crystal	space group	case	theory	remark	result
W2IrCu	Pmm2	on the lattice of W2IrPt	PW91	-	calculated band-gap energy 0.0 eV
In2 S1 Se1	R3m	+1.5% uniaxial strain along [0001]	r2SCAN+D3(BJ)	-	calculated band-gap energy 1.0 eV
O4 Sr3 V1	Pm-3m	-	hybrid DFT (HSE06)	-	magnetic moment per atom 0.0 μB per atom
CuAl2-type CuIn2	-	-	DFT (PBE)	-	mean atomic volume 20 Å3/atom
Sr2MnCoO6	Fm-3m	-	DFT (PBEsol)	-	D(E) averaged from about 0.2 eV below to about 0.2 eV above EF 0.723 states/eV per atom; spin polarisation near the Fermi level -10.03 %; largest on-site spin moment 2.611 μ_B
B1 Co3 Fe1 Pr1	P6/mmm	-	DFT (PBE)	-	mean atomic volume 13 Å3/atom
As1 In6 Sb5	Cm	-	PET-MAD-S 1.6 (machine-learned potential)	-	Debye temperature derived from elastic moduli 199.3 K
TaSe2	-	sheet, -2% uniaxial strain in its plane, at right angles to a shortest lattice vector	DFT (PBEsol)	-	D(E) averaged from about 0.2 eV below to about 0.2 eV above EF 0.788 states/eV per atom; energy relative to the unstrained structure 3.658 meV per atom; in-plane uniaxial stress (+ tensile, − compressive) -1.765 N/m
ZrTiSi4	Pmmn	+3% biaxial strain in the (010) plane	DFT (r2SCAN)	-	D(E) averaged from about 0.4 eV below to about 0.4 eV above EF 0.273 states/eV per atom; energy relative to the unstrained structure 20.78 meV per atom; mean in-plane stress σ∥ (positive = tensile) 6.997 GPa
In1 Pd1	P3m1	-	DFT (PBEsol)	-	mean atomic volume 19 Å3/atom
Mg5 Na2 Sn3	I4/mmm	+2.25% biaxial strain in the (001) plane, other dimensions held	DFT (PBEsol)	-	average nearest-neighbour interatomic distance 3.019 Å; shortest Mg nearest-neighbour distance 2.881 Å; distance from Mg to its farthest first-shell neighbor 3.609 Å
Ca2 O6 Ti1 Zr1	P4mm	-	DFT (r2SCAN)	doubtful	harmonic average of the effective mass of holes over crystal directions 1.587 m_e